First-principles data

Formula	Symmetry	System	Theory	Remark	Result
RuK2Br6	C2/m	Va_K (q = 0) defect, 36 atoms per supercell	r2SCAN+rVV10	-	M_tot per cell 9 μ_B; maximum atom-resolved spin moment 1.649 μ_B
InGdO3	P6_3cm	Mn_In defect, sublattice concentration 1/6	OFR2	-	M_tot per cell 46 μ_B; maximum atom-resolved spin moment 6.648 μ_B
Cs2NaUCl6	Fm-3m	Br substituting for Cl, 1 in 18	PBEsol+SOC	doubtful: the moment doesn't fit the electron count, so bands are partly filled on this k-mesh	M_tot per cell 7.769 μ_B; maximum atom-resolved spin moment 2.473 μ_B; max. abs. orbital moment on a single atom 4.392 μ_B
RhScLi2O4	P2/m	Cd_Li defect (site 2 of 2), sublattice concentration 1/8	TPSSh	doubtful	M_tot per cell 0.250 μ_B; maximum atom-resolved spin moment 0.050 μ_B
wurtzite-stannite ZnCu2GeS4	Pmn2_1	W_Ge defect, sublattice concentration 1/4	r2SCAN meta-GGA	-	M_tot per cell 2 μ_B; maximum atom-resolved spin moment 1.094 μ_B
MgNaAsO4	I-4	Ge_As defect, sublattice concentration 1/5	Hartree-Fock	-	M_tot per cell 1 μ_B
Sc2C3N6	R-3c	Pb_Sc defect, sublattice concentration 1/8	r2SCAN+rVV10	-	M_tot per cell 1 μ_B; maximum atom-resolved spin moment 0.158 μ_B
WMoSeTe3	P3m1	Fe substituting for Mo (site 1 of 2), 1 in 6	r2SCAN meta-GGA	-	M_tot per cell 1.962 μ_B; maximum atom-resolved spin moment 2.369 μ_B
MnBi2GeS6	R3	neutral Mn-on-Bi antisite (site 2 of 2), 30-atom cell	r2SCAN+rVV10	not the ground state; doubtful: the moment doesn't fit the electron count, so bands are partly filled on this k-mesh	M_tot per cell 15.13 μ_B; maximum atom-resolved spin moment 4.324 μ_B
SnAuLaCa	F-43m	Sb_Sn defect, sublattice concentration 1/8	r2SCAN meta-GGA	doubtful: the moment doesn't fit the electron count, so bands are partly filled on this k-mesh	M_tot per cell 1.199 μ_B; maximum atom-resolved spin moment 0.053 μ_B
Zn3Hg2Se3Te2	Cm	Fe_Zn defect (site 1 of 3), sublattice concentration 1/9	r2SCAN+rVV10	-	M_tot per cell 4 μ_B; maximum atom-resolved spin moment 3.374 μ_B
Rb2AgCl7	C2/m	neutral Cl vacancy (next to 2 Cl), 40-atom cell	DD-RSH-CAM	-	M_tot per cell 1 μ_B; maximum atom-resolved spin moment 0.465 μ_B
InHgTlCl6	P312	In_i (q = 0) defect, 27 atoms per supercell	r2SCAN meta-GGA	-	M_tot per cell 1 μ_B; maximum atom-resolved spin moment 0.354 μ_B
SnGe3O8	P2/m	Va_Ge (q = 0) defect (site 1 of 2), 48 atoms per supercell	r2SCAN meta-GGA	-	M_tot per cell 4 μ_B; maximum atom-resolved spin moment 0.751 μ_B
ZrY2CaO6	R3	Ti_Y defect (site 2 of 2), sublattice concentration 1/8	MGGAC	-	M_tot per cell 1.003 μ_B; maximum atom-resolved spin moment 0.839 μ_B
Ga2ZnO4	I4_1/amd	Ag_Ga defect, sublattice concentration 1/8	r2SCAN meta-GGA	-	M_tot per cell 2 μ_B; maximum atom-resolved spin moment 0.734 μ_B